First-principles data

PBEsol ΔSCF on r2SCAN+rVV10 geometries gives an N atom (in C2H6N; bonded to 2 C, and to 2 Ru of the surface) of the adsorbed product of the step Ti(NMe2)4 → Ti(NMe2)3* + NMe2* on (2×2)-O_hcp/Ru(0001) at θ_O = 0.25 (coverage 0.99 per nm²) (remark: its lab check passed, but had no case like this; the product may have lower forms) a N 1s BE (vs. EF, one-point calibration to experiment) of 398.87 eV. DFT-r2SCAN gives an O atom (bonded to 1 In, 1 Ga and 2 Zn; 3.18 Å from the defect) at an O vacancy (charge 0; the missing O was bonded to 1 Ga and 2 Zn; nearest metals Ga at 1.5 Å, Zn at 1.5 Å, Zn at 2.2 Å, Ga at 3.2 Å and Ga at 3.6 Å) in amorphous InGaZnO4 (remark: such values missed their lab check; a learned potential made the glass) a ¹⁷O NMR quadrupolar coupling parameter C_Q of 2.68 MHz and an electric field gradient asymmetry parameter of 0.43. rev-vdW-DF2//r2SCAN+rVV10 predicts that the removal of one surface atom as SiBr(g) on initially bare Si0.5Ge0.5(100), with buckled dimers (p(2×2)), after adsorbing 1.6 Br per nm² (1.23 nm² cell) (remark: not checked against measurements; an upper bound; one random arrangement of the alloy) has a removal energy at the easiest site found, with any ligands taken from the surface of 4.52 eV. LAK ΔSCF on r2SCAN geometries gives a Ga atom (neighbours O at 1.81, 1.83 and 1.88 Å; H at 1.56 Å; nearest metal Ga at 3.02 Å; 1.56 Å from the defect) at an O vacancy holding one H (charge +1; as H on metal; the missing O was bonded to 2 Ga and 1 Zn; nearest metals Ga at 1.7 Å, Zn at 1.9 Å, Ga at 2.1 Å, Ga at 2.9 Å and In at 3.5 Å) in amorphous In-Ga-Zn-O (In:Ga:Zn = 1:3:2) (remark: not checked against measurements; a learned potential made the glass; without the cell's charged background, about 0.2 eV higher per unit of positive charge) a Ga 2p XPS binding energy shift vs. the mean over Ga atoms in the defect-free film of -0.01 eV. transition-state theory on HSE06-D3(BJ)//r2SCAN+rVV10 gives the reaction Si2H6(g) → Si2H5* + H* (dissociative adsorption) at the two atoms of one dimer (bare Si and bare Si) on otherwise Cl-covered Si(001)-2×1 (2.36 nm² cell) (remark: r2SCAN+rVV10 missed its lab check on barriers) a log10 of the number of barrier crossings per second per free site from the gas at 1 Torr, 600 °C of 4.7, a log10 of the number of barrier crossings per second per free site from the gas at 1 Torr, 800 °C of 4.2, a log10 of the number of barrier crossings per second per free site from the gas at 1 Torr, 1000 °C of 3.8, a log10 of the rate coefficient in s⁻¹ for crossing the barrier out of the adsorbed state at 400 °C of 10.7, a log10 of the rate coefficient in s⁻¹ for crossing the barrier out of the adsorbed state at 600 °C of 11.1 and a log10 of the rate coefficient in s⁻¹ for crossing the barrier out of the adsorbed state at 800 °C of 11.3. transition-state theory on optB88-vdW//r2SCAN+rVV10 gives the reaction O-H* + HfCl4 → O-HfCl3* + HCl on (101) surface of α-cristobalite SiO2 with 4.9 single Si-OH groups per nm² (1.63 nm² cell, gas at 10 Pa) (remark: r2SCAN+rVV10 missed its lab check on sticking probabilities; a higher saddle may lie on the way) a log10 of the site-normalised net rate (s⁻¹) at 150 °C, parallel reactions not considered of 4.2, a log10 of the site-normalised net rate (s⁻¹) at 250 °C, parallel reactions not considered of 4.1, a log10 of the site-normalised net rate (s⁻¹) at 350 °C, parallel reactions not considered of 4.1 and a log10 of the site-normalised net rate (s⁻¹) at 450 °C, parallel reactions not considered of 4.0. LAK ΔSCF on r2SCAN geometries predicts that an O atom (bonded to 1 Al at 1.85 Å and 3 Zr at 2.27 to 2.29 Å; bonded to the added Al; 4.4 Å into the monoclinic ZrO2(010) from the electrode's outer plane) at Al on Zr's site (3.4 Å into the monoclinic ZrO2(010) from the electrode's outer plane) in a stack of TiN(001)/monoclinic ZrO2(010)/TiN(001) capacitor with excess oxygen (5.5 atoms/nm²) (remark: atoms' shifts narrowly missed their lab check; one small model of the interface; includes a wider rearrangement of the stack; atoms move off their sites) has an O 1s binding energy shift with respect to the same atom without the defect of 0.64 eV. PBE0-D3(BJ) gives the gas-phase reaction IrCp(vtms)(CO) → IrCp(vtms) + CO (vtms: vinyltrimethylsilane) an interatomic distance from iridium to the carbon atom of the leaving ligand in the reactant of 1.818 Å, a Σ(Wiberg-Mayer bond orders) to the leaving ligand of 1.21, a k_rel (relaxed force constant) of the bond undergoing dissociation of 457 N/m, a Bader charge of the leaving ligand in the reactant of -0.21 e and a vertical bond dissociation energy, electronic energy only of 340 kJ mol⁻¹. harmonic transition-state theory on rev-vdW-DF2 predicts that the step in which adsorbed Rh(CH2CHCH2)(CO)2 and adsorbed H react to give adsorbed Rh(CO)2 and adsorbed CH3CHCH2 on Al/Rh-terminated RhAl(110) (remark: this method missed its lab check on barriers; the saddle is only one stage's, and another may be higher; DFT didn't follow the whole path) has a common logarithm of the rate constant of the forward reaction in s⁻¹ per site, at 200 °C and unit coverages of 4.7, a common logarithm of the rate constant of the forward reaction in s⁻¹ per site, at 300 °C and unit coverages of 6.1, a common logarithm of the rate constant of the forward reaction in s⁻¹ per site, at 400 °C and unit coverages of 7.1 and a lg(k_rev/s⁻¹) at 300 °C, site-normalised, unit coverages of 4.7. ωB97M-V//r2SCAN+rVV10 gives SiMe3Cl adsorbed on amorphous Al2O3 with 7.2 OH per nm² (coverage 0.90 per nm², intact) (remark: not checked against measurements; one small patch, and a learned potential made the glass; the surface is metastable, as it has a lower form; at best metastable, as a reacted form is lower in r2SCAN+rVV10) an Ead (negative values indicate attraction to the surface) of -0.77 eV. r2SCAN+rVV10 on rescaled rev-vdW-DF2 geometries predicts that substitutional B at a lattice site 5.2 Å below the ferromagnetic Ni(100) surface (remark: the same calculation in rev-vdW-DF2 missed its lab check on pure metals) has an E_f(B_Ni) vs. BH3(g) − 3/2 H2(g) and FM solid Ni of -0.28 eV. optB88-vdW on rev-vdW-DF2 geometries gives an ordered monolayer of the amine C4H11N (R-NH2 → RNH2*, R = butyl) on bare Co(0001) surface (4.76 molecules per nm², 1 per cell) (remark: not checked against measurements; uncertain by about 0.2 μB) a Δμ_spin of the ferromagnetic slab (coated − uncoated) of -0.4 μB per molecule. LAK on r2SCAN geometries gives a Zn atom (bonded to 4 O; 3.02 Å from the defect) at an O vacancy (charge 0; the missing O was bonded to 2 In and 2 Zn; nearest metals Zn at 1.7 Å, In at 2.2 Å, In at 2.6 Å, Zn at 3.0 Å and Ga at 3.1 Å) in amorphous In-Ga-Zn-O (In:Ga:Zn = 1:1:2) (remark: such values missed their lab check; a learned potential made the glass) a nuclear quadrupole coupling constant C_Q of ⁶⁷Zn of 24.5 MHz. ωB97X-D3(BJ) predicts that gaseous LuMe2⁺ (singlet, cation of: dimethyllutetium) has a Lu(center)–C(ligand) distance of 2.201 Å and a C–Lu–C valence angle of 102 °. r2SCAN-D4//ωB97X-D3(BJ) predicts that gas-phase VOBr2 fragmenting into VOBr and atomic bromine (remark: not checked against measurements) has a bond cleavage energy at 0 K of 3.89 eV. rev-vdW-DF2 predicts that a vacancy on an inner site of N in free-standing monolayer MoSi2N4 (remark: such values missed their lab check) has a charge-state transition level (+/0) referenced to the VBM of 0.55 eV, a charge-state transition level (+/0) under the CBM of 1.21 eV, a vacuum-referenced (+1/0) charge transition level of -5.03 eV, a charge-state transition level (0/-) referenced to the VBM of 1.38 eV, a charge-state transition level (0/-) under the CBM of 0.39 eV and a vacuum-referenced (0/-1) charge transition level of -4.20 eV. DFT-r2SCAN gives Mo at the Σ9 symmetric tilt GB in fcc Cu with boundary plane (221) and tilt axis [1-10] (substituting for Cu, 2.61 solute atoms per nm²) a minimum Mo-Cu distance of 2.44 Å, a Bader charge on the molybdenum solute of 0.62 e and a segregation-induced normal expansion of the grain boundary, relative to the undecorated boundary of 0.07 Å. r2SCAN+rVV10 predicts that atomic O adsorbed on bare NiSi(010), in the setting Pnma, whose b is the shortest axis (coverage 0.89 per nm²) (remark: the thin slab distorts; the surface is metastable, as it has a lower form; a bond of the surface opens) has a d_min(O_ads-Si_surf) of 1.70 Å. DFT-r2SCAN gives a Zn atom (bonded to 4 O; 3.65 Å from the defect) at interstitial H (charge +1; as a hydroxyl; nearest metals Zn at 2.5 Å, Zn at 2.5 Å, Zn at 2.5 Å, Zn at 2.6 Å and Zn at 2.7 Å) in amorphous In-Zn-O with In:Zn = 1:3 (remark: such values missed their lab check; a learned potential made the glass) a nuclear quadrupole coupling constant C_Q of ⁶⁷Zn of -12.8 MHz and an electric field gradient asymmetry parameter of 0.84. r2SCAN on r2SCAN+rVV10 geometries predicts that a free-standing (011) slab of polar orthorhombic (Pca21) Hf0.5Zr0.5O2 with 8 cation layers (polar axis c, Hf and Zr in alternate planes, with 3 × (O replaced by NH) on each face per 37 Å² cell) (remark: not checked against measurements; includes the effect of the field from its faces' net charge; it may have no barrier to the lower form; rough, as the bare film leaves this phase; only metastable) has a reaction energy ΔE per replacement of O with NH on the pristine film, consuming NH3 and releasing H2O (negative if favourable) of 1.325 eV. LAK predicts that Pd3S (space group Cmcm) (r2SCAN structure, axes b < c < a) has an areal ballistic conductance for transport normal to the (111) plane of 0.238 ×10¹⁵ S/m². ωB97X-D3(BJ) predicts that the transition state of the gas-phase oxidative addition MoCp(CO)(NO) + HCl → MoHCpCl(CO)(NO) (singlet path) has a length of the breaking Cl–H bond of 1.30 Å, a MBO of the breaking Cl–H bond of 0.88, a d(Mo–Cl) of the forming bond of 2.63 Å, a BO_Mayer(Mo–Cl) of the forming bond of 0.39, a d(Mo–H) of the forming bond of 2.48 Å and a BO_Mayer(Mo–H) of the forming bond of 0.06. ωB97M-V//PBE0-D3(BJ) predicts that gaseous ReCp(CO)2(NCMe) (NCMe: acetonitrile) has a ground-state spin multiplicity, M = 2S + 1 of 1. transition-state theory on rev-vdW-DF2//r2SCAN+rVV10 predicts that the reaction MoO2Cl2 → MoO2Cl* + Cl* at a full inhibitor layer of trimethoxy(propyl)silane (bound by Si(nPr)(OMe)3 → SiC5H13O2* + CH3O*; 1.3 per nm²), less one molecule per cell, on clean C54-TiSi2(001) (1.57 nm² cell, gas at 10 Pa) (remark: not checked against measurements; an upper limit; other bonds change too; the inhibitors move aside, over an unknown barrier; the slab has a lower form; with estimated vibrations) has a log10 of the site-normalised net rate (s⁻¹) at 250 °C, parallel reactions not considered of 4.2, a log10 of the site-normalised net rate (s⁻¹) at 400 °C, parallel reactions not considered of 4.2 and a log10 of the site-normalised net rate (s⁻¹) at 550 °C, parallel reactions not considered of 4.1.